tetragonal Tl<sub>3</sub>Fe (P4<sub>2</sub>/mnm, no. 136); DFT (PBEsol); formation energy 0.28 eV per atom